Calculated properties

crystal & symmetry & system & functional & remark & highest zone-center phonon [cm-1] \\
\hline
In4Al4NAs7 & R3m & at 1 GPa & PBEsol & without LO-TO splitting & 692 \\
BaMgAgGe$_2$ & I$\bar{4}$m2, no. 119 & - & PET-OMAD-S (machine-learned potential) & without LO-TO splitting & 244 \\
YGa3Al2N6 & P-4m2 & - & PET-OMAD-S (machine-learned potential) & without LO-TO splitting & 743 \\
AgPSnS$_4$ & Imma, no. 74 & - & PET-OMAD-S (machine-learned potential) & without LO-TO splitting & 364 \\